When Cu$_{2}$ReBr$_{6}$ (space group P-3) is calculated with r2SCAN+rVV10, the crystal density is 5.76 g/cm³, the formation energy ΔE$_{cp}$ relative to the most competing phases is 59 meV per atom and the atomization energy per atom is 3.16 eV atom⁻¹.

We ran DFT-r2SCAN on Rb$_{3}$Ta$_{2}$As$_{4}$O$_{12}$I (space group R-3) and found that its crystal density is 4.81 g/cm³, its formation energy ΔE$_{cp}$ relative to the most competing phases is 50 meV per atom and its atomization energy per atom is 4.96 eV atom⁻¹.

We ran DFT-r2SCAN on Sr$_{2}$IrO$_{5}$ (space group R3) and found that its crystal density is 6.54 g/cm³, its formation energy ΔE$_{cp}$ relative to the most competing phases is 25 meV per atom and its atomization energy per atom is 5.16 eV atom⁻¹.

We ran r2SCAN+D4 on CuAl$_{2}$O$_{3}$(OH) (space group P2$_{1}$/m) and found that its crystal density is 4.32 g/cm³.

We ran DFT-r2SCAN on Ni26IrPt4AuGe30BSb (space group Pm) and found that its crystal density is 9.34 g/cm³, its formation energy ΔE$_{cp}$ relative to the most competing phases is 42 meV per atom, its atomization energy per atom is 4.62 eV atom⁻¹ and its N(E$_{F}$) is 0.29 per eV per atom.

We ran DFT-r2SCAN on NiB$_{48}$As$_{8}$ (space group Cm) and found that its crystal density is 3.74 g/cm³, its formation energy ΔE$_{cp}$ relative to the most competing phases is 46 meV per atom and its atomization energy per atom is 5.86 eV atom⁻¹.

When In2(CN2)3 (space group R-3c) is calculated with DFT-r2SCAN, the crystal density is 3.75 g/cm³, the formation energy ΔE$_{cp}$ relative to the most competing phases is -2 meV per atom and the atomization energy per atom is 5.16 eV atom⁻¹.

We ran r2SCAN+rVV10 on Ga$_{2}$WN$_{4}$ (space group I-4) and found that its crystal density is 6.78 g/cm³ and its atomization energy per atom is 5.19 eV atom⁻¹.